Crystal & Case & Method & Remark & Result \\
\hline
α-cristobalite SiO$_{2}$(101) surface with 4.9 single silanol groups per nm² & Al atom (bonded to C and 2 Cl, and to O of the surface) of intact adsorbed AlMeCl2, areal coverage of 0.61 per square nanometer & HSE06 ΔSCF on r2SCAN+rVV10 geometries & not checked against measurements & core-level Al 2p3/2 binding-energy shift (relative to Al bonded to C and 2 Cl in gaseous AlMeCl2) -1.35 eV \\
fluorinated α-Al$_{2}$O$_{3}$(0001) surface with 15.3 bridging F atoms per nm² & surface Al atom (bonded to 2 F and 3 O, and to Si of the adsorbate; 0.7 Å below the adsorbate-free surface's top heavy atom) beside reacted SiH2 (turned into FH2Si (with F from the slab, on Al)), areal coverage of 0.73 per square nanometer & r2SCAN ΔSCF on r2SCAN+rVV10 geometries & its lab check passed, but had no case like this; other products may be lower & E$_{B}$(Al 2p3/2) − E$_{B}$(substrate Al 2p3/2) -0.42 eV; initial-state component of the Al 2p3/2 binding energy shift with respect to the substrate line -0.23 eV; final-state relaxation term in BE(Al 2p3/2) − BE(substrate Al 2p3/2) -0.19 eV \\
clean (10$\bar{1}$0) surface of AlN & surface Al atom (bonded to 3 N, and to Cl of the adsorbate; level with the adsorbate-free surface's top heavy atom; one of 2 alike) beside intact adsorbed AlCl3, areal coverage of 1.08 per square nanometer & HSE06 ΔSCF on r2SCAN+rVV10 geometries & its lab check passed, but had no case like this; at best metastable, as a reacted form is lower & E$_{B}$(Al 2p3/2) − E$_{B}$(substrate Al 2p3/2) 0.52 eV \\
clean (110) surface of NiAl & surface Al atom (bonded to 6 Ni and 2 Al, and to 2 F of the adsorbate; 0.5 Å above the adsorbate-free surface's top heavy atom) beside reacted WF6 (split into F5W (on Al and Ni) and F (on Al)), areal coverage of 1.08 per square nanometer & PBEsol ΔSCF on r2SCAN+rVV10 geometries & its lab check passed, but had no case like this; other products may be lower & E$_{B}$(Al 2p3/2) − E$_{B}$(substrate Al 2p3/2) 1.15 eV \\
clean (110) surface of RuAl & surface Al atom (bonded to 6 Ru and 4 Al, and to Ru of the adsorbate; level with the adsorbate-free surface's top heavy atom; one of 2 alike) beside reacted Ru(EtCp)2 (split into C14H17Ru (on Al and Ru) and H (on Ru)), areal coverage of 1.00 per square nanometer & RPBE ΔSCF on r2SCAN+rVV10 geometries & its lab check passed, but had no case like this; other products may be lower & E$_{B}$(Al 2p3/2) − E$_{B}$(substrate Al 2p3/2) 0.43 eV \\